First-principles data

We ran r2SCAN on Tl3InSb2Te2Se4(001) surface (#12) and found that its surface energy is 0.18 J/m². We ran r2SCAN on AgSe(211) surface (#205) and found that its surface energy is 0.38 J/m².